Calculated properties

Compound & Space group & System & Theory & Ionization potential (IP) [eV] \\
\hline
orthorhombic BiSbCl₈(101) surface & Pnma & - & r²SCAN+rVV10 & 8.21 \\
monoclinic Mn₂Al₂O₇(101̄) surface & P2/m & - & r2SCAN meta-GGA & 6.66 \\
rhombohedral CsBiTe₂(101̄4) surface & R3̄m & - & r²SCAN+rVV10 & 4.46 \\
tetragonal FeN(100) surface & P4₂/mnm & - & r2SCAN meta-GGA & 4.37 \\
cubic Ba₂BiNbO₆(111) surface & Fm3̄m & - & r2SCAN meta-GGA & 3.15 \\
BiNi2MoO4NF2 & Cm & (010) surface & r²SCAN+rVV10 & 6.86 \\
orthorhombic Cr₂SiO₄(111) surface & Fddd & - & r2SCAN meta-GGA & 3.98 \\
orthorhombic RbLi(NO₃)₂(001) surface & P2₁2₁2₁ & - & r2SCAN meta-GGA & 6.20 \\
monoclinic TiGe₂O₆(110) surface & C2/c & - & r2SCAN meta-GGA & 7.91 \\
orthorhombic PdTiO₄(010) surface & Pmn2₁ & - & r2SCAN meta-GGA & 7.51 \\
cubic Cs₂Mg₂Be₃F₁₂(100) surface & P2₁3 & - & r2SCAN meta-GGA & 7.91 \\
hexagonal Li₅SbSe(101̄0) surface & P6₃/mmc & - & r2SCAN meta-GGA & 3.24 \\